Simulation summary

[DFT (r2SCAN)] MnSe4TeZn4 (No. 82), using the Cd4MnSe4Te cell parameters: net moment = 0.50 μB/atom
[DFT (r2SCAN)] Co7Li4O16 (No. 4): volume = 9.5 Å³/atom
[DFT-PBEsol] Cs2HAuBr6 (I4/mmm) (remark: doubtful): hole mass (harmonic mean over directions) = 1.356 m_e
[revM06] O3PSr (No. 139): onset of strong absorption (10 per μm) = 5.591 eV, reflectance at 589 nm = 12.63 %, refractive index at 589 nm = 2.103, extinction coefficient at 589 nm = 0.000, refractive index at 193 nm = 2.074, extinction coefficient at 193 nm = 0.811
[optB88-vdW] CH6N4O4 (No. 14), under 2 GPa: calculated band gap = 2.25 eV
[DFT-PBEsol] BaZrS4 (C2/c): volume = 29.0 Å³/atom
[MACE-MPA-0 (machine-learned potential)] half-Heusler ZrPdPb (F-43m): lowest optical phonon at the zone centre (negative if imaginary) = 127.0 cm⁻¹
[hybrid DFT (HSE06)] AlMg2Pd (No. 194): bulk modulus = 79 GPa
[DFT-PBEsol] AlCaGe (No. 187): lowest optical phonon at the zone centre (negative if imaginary) = 40.36 cm⁻¹
[DFT-PBEsol] BaCaSnBiO6 (F-43m), at 3 GPa: volume = 14.6 Å³/atom
[AM05] Bi2LaMgNi2 (No. 164): density of states within about 0.2 eV of the Fermi level = 0.603 states/eV per atom
[PET-OMAD-S (machine-learned potential)] Pb4S2SnTe3 (No. 107) (remark: without LO-TO splitting): top optical phonon = 185 cm-1